| Crystal | System | Theory | Remark | Mean length of the bonds involved in the stretch [angstrom] |
|---|---|---|---|---|
| amorphous SiO2 slab bearing 4.1 OH per square nanometer of surface | band of the Si-O stretch of OH bonded to Si (mixed with the motion of the slab's own bonds; one mode per cell) at the reacting site after the step O-H* + SiPh(OMe)3 → O-SiPh(OMe)2* + MeOH, 1.5 nm² supercell | PBEsol | one small patch, and a learned potential made the glass; the product may have lower forms | 1.614 |